First-principles data

Si-I, Ag at a substitutional site adjacent to the H interstitial (Ag_Si–H_i), charge -1, spin 1/2, about Cs symmetry, nucleus: Si with 4 Si at 2.36 to 2.37 Å, 2.36 Å from the atom with the most spin, mean of 2 alike / PBEsol on HSE06 geometries (remark: not fully relaxed) / atomic spin population (Voronoi partitioning) 0.039 electrons
monoclinic HfO2, Fe interstitial (Fe_i), charge +1, spin 3/2, about Ci symmetry, nucleus: O with 4 Hf at 2.16 to 2.26 Å, 3.11 Å from the atom with the most spin, mean of 2 alike / r2SCAN on HSE06 geometries / atomic spin population (Voronoi partitioning) -0.010 electrons
4H-CSi in P6_3mc, interstitial C adjacent to the H interstitial (C_i–H_i), 4H polytype, charge 0, spin 1/2, about Cs symmetry, nucleus: C with 4 Si at 1.88 to 1.91 Å, 3.01 Å from the atom with the most spin, mean of 2 alike / r2SCAN on HSE06 geometries / atomic spin population (Voronoi partitioning) 0.017 electrons
beta-Si3N4 in P63/m, Mg on Si's site next to a vacancy of N, charge -2, spin 1/2, on the N site with 3 Si at a mean 1.73 Å, about Cs symmetry, nucleus: Si with 3 N at 1.77 to 1.78 Å, 2.95 Å from the atom with the most spin / DD-PBE0 on HSE06 geometries / atomic spin population (Voronoi partitioning) 0.284 electrons
alpha-quartz SiO2 in P3221, Al on Si's site next to interstitial Cu, charge +1, spin 1/2, about C1 symmetry, nucleus: Al with 4 O at 1.67 to 1.81 Å, part of the defect, 2.73 Å from the atom with the most spin / DD-PBE0 on HSE06 geometries / atomic spin population (Voronoi partitioning) -0.001 electrons